Calculations on a stepped Rh(100) surface with a single Al adatom at a close-packed step with transition-state theory on RPBE with PBEsol's prefactor (remark: the same calculation in r2SCAN+rVV10 missed its lab check on barriers; the prefactor is assumed, and may be tenfold off) yield an interlayer mass-transport rate per path, exchange mechanism, downward, at 25 °C of 0.0033 s⁻¹, an interlayer mass-transport rate per path, exchange mechanism, downward, at 100 °C of 4.0 s⁻¹, an interlayer mass-transport rate per path, exchange mechanism, downward, at 250 °C of 13000 s⁻¹ and an interlayer mass-transport rate per path, exchange mechanism, downward, at 400 °C of 1.2e+06 s⁻¹.

With r2SCAN molecular dynamics, we obtain for the recoil ejection of Cu from the surface of initially bare Cu(111), then modified (added H: 18.2 per nm²) (kick along the outward normal to the Cu atom, which has 9 Cu-Cu and 3 Cu-H bonds to the surface and lies 0.85 Å below the highest atom, 0.66 nm² cell at 0 K, one trajectory after a recoil of 5.688 eV) an attractive force drawing Cu back to the surface after 126.15 fs of 0.72 eV/Å and an attractive force drawing Cu back to the surface after 167.95 fs of 0.24 eV/Å.

Calculations on Ru substituting for Co at the coincidence interface of B20 CoSi(001) with Ti-terminated TiN(111) (one solute atom per 1.15 nm², matched at 6:15 surface cells, rotated by 0°, TiN strained by 1.5% and -2.4%) with r²SCAN (remark: this method missed its lab check; an idealized interface, with no sites tried inside the TiN; r2SCAN probably overstates its magnetism; the host has moments that may be an artifact; the interface was relaxed in a higher electronic state; the conductor would break within itself first) yield a Δ(2γ_int) per solute atom in the Rice-Wang model, solute on the CoSi fracture surface (negative = embrittling) of 0.34 eV and a solute effect on work of separation, ΔW$_{sep}$ per unit area, solute on the CoSi cleavage surface of 0.05 J/m^2.

Calculations on a W atom (in C12H30N4W; bonded to 4 N, and to 2 O of the surface) of reacted W(NtBu)2(NMe2)2 (turned into C12H31N4OW (with OH from the slab, on Hf and O)) on OH-terminated m-HfO$_{2}$($\bar{1}$11) (terminal OH: 2.3 nm⁻², bridging OH: 2.3 nm⁻²) (adsorption density 0.57 nm⁻²) with HSE06 ΔSCF on r2SCAN+rVV10 geometries (remark: its lab check passed, but had no case like this; its calibration, in a metal, may not carry over; other products may be lower; less sure for a transition metal in a compound) yield a W 4f7/2 binding energy (referenced to the vacuum level of the adsorbate-free surface, calibrated to one measured line) of 38.71 eV.

With rev-vdW-DF2, we obtain for AlH$_{2}$(CH$_{3}$)* → AlH$_{2}$* + CH$_{3}$* on Al-terminated NiAl(100) (remark: this method missed its lab check; no saddle was found on the path) an energy of the highest point on the proposed path relative to the adsorbed reactant of 0.62 eV and an apparent barrier along the proposed path, referenced to the gas-phase reactant of -2.14 eV.

With ωB97M-V/SMD//B3LYP-D4, we obtain for the aqueous cleavage of the Si-O bond of SiF-O at a bridgehead of the cage Si(OSiH2O)3SiH (a cluster model of SiO2) by H3PO4 (3 further explicit waters, etchant at 1 mol/L, associative path) (remark: this method missed its lab check) a Gibbs free energy barrier at 25 °C (largest rise from the reactants or any preceding minimum) of 61.3 kJ/mol, a log10 k (Eyring, per bond, k in s⁻¹, 25 °C, 1 M etchant) of 2.1 and a log k$_{2}$ (Eyring, per bond, k$_{2}$ in M⁻¹ s⁻¹, 25 °C, infinite dilution) of 2.1.

With r²SCAN, we obtain for Au$_\text{Ta}$ in rock-salt TaC (remark: not checked against measurements) a relaxation volume of 4.4 Å³, a rate of change of formation energy with (001) in-plane biaxial tensile strain of -151 meV/% and a dE_f/dε (uniaxial stress ∥ [100], tensile ε > 0) of -64 meV/%.

Calculations on Ge-doped polar orthorhombic Hf$_{0.75}$Zr$_{0.25}$O$_{2}$ (Pca2₁) with Ge on 3.12% of cation sites (zero stress, one Hf$_{23}$Zr$_{8}$GeO$_{64}$ SQS supercell, coherent switching, oxygen moving across the cation planes, Pbcm pathway) with r2SCAN+rVV10 (remark: not checked against measurements) yield a ferroelectric switching energy barrier of 158.8 meV per formula unit, an energy difference between the reversed and initial states at fixed dopant positions of -0.4 meV per formula unit and a half of the polarisation reversal 2P_s along the c-axis of 72.0 μC/cm2.

With r2SCAN with half a core hole, we obtain for an O atom (neighbours Zn at 1.92 Å (which has 4 O), Zn at 1.99 Å (4 O), Zn at 2.06 Å (4 O), In at 2.28 Å (6 O)) in amorphous indium zinc oxide with an atomic In:Zn ratio of 1:2 (defect-free, melt-quenched sample 5, broadened by 1 eV, energy scale aligned to the experimental peak of ZnO) (remark: such values missed their lab check; a learned potential made the glass) a X-ray absorption onset E$_{onset}$ at the O K edge (0.25 Mb criterion) of 531.74 eV, an intensity-weighted mean energy of the O K-edge absorption (528–548 eV) of 538.49 eV, an energy position of peak 1 of 4 in the O K-edge X-ray absorption near-edge structure of 534.6 eV, an energy of the 2nd of 4 maxima in the oxygen K-edge X-ray absorption spectrum of 536.4 eV, an O K-edge XAS peak energy E$_{peak}$ (3rd of 4) of 538.0 eV and an oxygen K-edge absorption peak energy (4th of 4 peaks) of 545.3 eV.

Calculations on gaseous ZrCpCl2 (name: dichloro(cyclopentadienyl)zirconium) with G0W0@ωB97X-D3(BJ)//ωB97X-D3(BJ) (remark: not checked against measurements) yield a binding energy of occupied level 1, counted from the highest, with levels of like energy grouped of 7.0 eV, a binding energy of occupied level 2, counted from the highest, with levels of like energy grouped of 9.7 eV, a binding energy of occupied level 3, counted from the highest, with levels of like energy grouped of 10.0 eV, a binding energy of occupied level 4, counted from the highest, with levels of like energy grouped of 11.5 eV, a binding energy of occupied level 5, counted from the highest, with levels of like energy grouped of 11.7 eV and a binding energy of occupied level 6, counted from the highest, with levels of like energy grouped of 12.3 eV.

With r²SCAN, we obtain for an O atom (bonded to 2 In and 1 Zn; 3.03 Å from the defect) at an O vacancy holding two H (charge 0; as two H on metals; the missing O was bonded to 1 In, 1 Ga and 2 Zn; nearest metals Ga at 1.6 Å, Zn at 1.9 Å, In at 2.5 Å, Zn at 2.7 Å and Zn at 3.4 Å) in amorphous In-Ga-Zn-O (In:Ga:Zn = 4:2:3) (remark: such values missed their lab check; a learned potential made the glass) a C_Q(¹⁷O) of 4.32 MHz and an electric field gradient asymmetry parameter of 0.37.

With harmonic transition-state theory on RPBE//rev-vdW-DF2, we obtain for the reaction CoCp(CO)2* + H* → Co(CO)2* + CpH* on Si-terminated CoSi2(111) precovered with 8.1 H per nm² (slab cell with a surface area of 1.49 nm²) (remark: the layer has a lower arrangement that the search missed; the saddle has no imaginary mode on a rigid slab; a lower path, on which other bonds change too, may exist; the barrier may be too low, as DFT didn't follow the whole path; a lower path may have been missed; DFT didn't follow the whole path; may be too fast, as any rise to the separated fragments isn't counted) a log10 of the forward rate coefficient in s⁻¹ per surface site at 200 °C, for unit coverages of the reactants of -11.6, a log10 of the forward rate coefficient in s⁻¹ per surface site at 300 °C, for unit coverages of the reactants of -7.4 and a log10 of the forward rate coefficient in s⁻¹ per surface site at 400 °C, for unit coverages of the reactants of -4.4.

Calculations on the reactant complex of the gas-phase protolysis ScCp2Cl + CH3OH → Sc(CH3O)CpCl + CpH (singlet spin state) with ωB97X-D3(BJ) yield a scissile Sc–C bond distance of 2.45 Å, a Mayer bond order of the reaction's scissile Sc–C bond of 1.81, a scissile H–O bond distance of 0.97 Å, a Mayer bond order of the reaction's scissile H–O bond of 0.89, a scandium–oxygen distance for the bond that the reaction forms of 2.28 Å and a Mayer bond order for the scandium–oxygen bond established in the course of the reaction of 0.33.

With G0W0@ωB97X-D3(BJ)//ωB97X-D3(BJ), we obtain for gaseous Zr(NHMe)4 (name: tetrakis(methylamido)zirconium) (remark: not checked against measurements) a binding energy of occupied level 7, counted from the highest, with levels of like energy grouped of 14.6 eV, a binding energy of occupied level 8, counted from the highest, with levels of like energy grouped of 15.5 eV, a binding energy of occupied level 9, counted from the highest, with levels of like energy grouped of 15.6 eV, a binding energy of occupied level 10, counted from the highest, with levels of like energy grouped of 15.8 eV, a binding energy of occupied level 11, counted from the highest, with levels of like energy grouped of 21.0 eV and a binding energy of occupied level 12, counted from the highest, with levels of like energy grouped of 26.0 eV.

With r2SCAN on PBEsol geometries, we obtain for Si randomly substituted for Al in RhAl [Pm$\bar{3}$m, No. 221] (12% of Al sites, equivalent to 6.1 per 100 total lattice sites) a Fermi-level DOS per atom of 0.43 states/(eV atom).

Calculations on an unsupported 8-cation-layer (101) slab cleaved from ferroelectric o-ZrO$_{2}$ (Pca21) (polarization along c, 1 OH⁻ adsorbed on the positive surface and 1 H⁺ on the negative surface per 37 Å² cell) with r2SCAN+rVV10 (remark: not checked against measurements; the bare film is only metastable) yield a reaction energy ΔE per +/− charge pair deposited on the surfaces of the adsorbate-free slab, with H$_{2}$O as reactant (negative if downhill) of -3.451 eV.

Calculations on dissolved Ga in TiC [Fm-3m] (rich limits set by the pure elements or spontaneous vacancies, ignoring other compounds) with r²SCAN (remark: this method missed its lab check) yield an equilibrium activation energy for diffusion by the C vacancy mechanism, relative to its most stable site (Ti-rich limit) of 2.61 eV and an equilibrium E$_{a}$ for C-vacancy-assisted diffusion from the ground-state site, C-rich of 3.70 eV.

With HSE06-D3(BJ)//r2SCAN+rVV10 with a CCSD(T) cluster correction, we obtain for the etch step (*NH)Si(CH3)3 + HF(g) → *NH2 + SiF(CH3)3(g) (HF breaking the last Si-N back bond) on low-cristobalite SiO$_{2}$(101) carrying 4.9 single silanol (≡Si–OH) sites per nm² (A$_{cell}$ = 1.63 nm²) (remark: r2SCAN+rVV10 missed its lab check on barriers; a higher saddle may lie on the way; the saddle covers only a later part of the step; the saddle covers only part of the step) an E$_{a}$,rev (from adsorbed products) of 0.99 eV.

Calculations on Mn diffusion via vacancies in Nb$_{2}$N [P$\bar{3}$1m, No. 162] (Nb sublattice, paired with V_Nb, rich limits at the elemental references or the onset of spontaneous vacancy formation, other compounds not considered) with r²SCAN (remark: this method missed its lab check; diffusion in real samples may be far faster) yield an E$_{a}$ for diffusion, equilibrium c$_{v}$, Nb-rich of 5.77 eV and an E$_{a}$ for diffusion, equilibrium c$_{v}$, N-rich of 4.19 eV.

Calculations on SiH$_{3}$SiH$_{2}$ adsorbate on tetragonal MoSi$_{2}$(112) (Si termination) precovered with C$_{6}$H$_{6}$ at 1.8 nm⁻² (slab cell with a surface area of 1.65 nm²) with rev-vdW-DF2 (remark: this method missed its lab check on clean surfaces; the clean surface's cell may differ in width) yield an adsorption energy relative to that on the clean surface (positive = destabilized) of 0.15 eV.

Calculations on the oxidative addition CuI(g) + CH$_{3}$OH(g) → CuH(CH$_{3}$O)I(g) with transition-state theory with Eckart tunneling on ωB97M-V//ωB97X-D3(BJ) (remark: this method missed its lab check on rates; needs a change of spin, so may be far slower; may be far slower at low pressure; a path in another spin may be far faster) yield a common logarithm of the high-pressure-limit reaction probability per collision at 100 °C on the triplet potential energy surface of -43.4, a common logarithm of the high-pressure-limit reaction probability per collision at 200 °C on the triplet potential energy surface of -35.0, a common logarithm of the high-pressure-limit reaction probability per collision at 300 °C on the triplet potential energy surface of -29.5 and a common logarithm of the high-pressure-limit reaction probability per collision at 400 °C on the triplet potential energy surface of -25.5.

With r2SCAN (VASP), we obtain for Ga_C at the (111) intrinsic stacking fault in C [Fd$\bar{3}$m, No. 227] (charge state 0, with its electron or hole retained, as under heavy doping) a net atomic charge of Ga from Bader analysis, site nearest the fault plane of 1.3 e, a minimum Ga–C separation for the site nearest the fault plane of 1.781 Å, an off-center displacement of Ga at the site closest to the fault plane of 0.02 Å, a Bader charge on Ga in the bulk-like region far from the fault of 1.3 e, a distance from Ga to its nearest C neighbor in the bulk-like region far from the fault of 1.777 Å and a Ga off-site displacement (far from the fault plane) of 0.02 Å.

Calculations on a zero-bias junction of FE HfO$_{2}$(001) (Pca2_1) with Ti-terminated TiB$_{2}$(0001) on both sides (8 cation planes thick, AlB2-type TiB2 strained to fit the film, abrupt single-domain model, polarization counted from cubic fluorite, at the interface that the polarization points toward) with r2SCAN+rVV10 (remark: not checked against measurements; the film reconstructed here) yield a number of contacts per unit area between film O and electrode Ti atoms of 22.9 per nm², a minimum d(O–Ti) across the interface (film O, electrode Ti) of 2.08 Å, an average O(film)–Ti(electrode) contact distance of 2.20 Å, a number of contacts per unit area between film Hf and electrode Ti atoms of 25.5 per nm², a minimum d(Hf–Ti) across the interface (film Hf, electrode Ti) of 2.85 Å and an average Hf(film)–Ti(electrode) contact distance of 3.26 Å.

Calculations on an O atom (bonded to 3 In and 1 Zn; 3.87 Å from the defect) at an O vacancy with one H 2.2 Å away (charge -1; as H on metal; the missing O was bonded to 1 In and 2 Ga; the metals nearest to the vacant site are Ga at 1.0 Å, Ga at 1.8 Å, In at 2.7 Å, In at 3.0 Å and Zn at 3.4 Å) in amorphous In-Ga-Zn-O (In:Ga:Zn = 2:1:1) with r²SCAN (remark: not checked against measurements; a learned potential made the glass; metals trap two of the electrons, and in HSE06 such forms are almost never as stable as charge +1; without the cell's charged background, about 0.2 eV higher per unit of positive charge; with the core hole its sign may differ) yield an O 1s binding energy shift in the initial-state approximation, relative to the O mean in the pristine film of 0.31 eV and an O 1s binding energy shift in the initial-state approximation, relative to the same atom without the defect of 0.32 eV.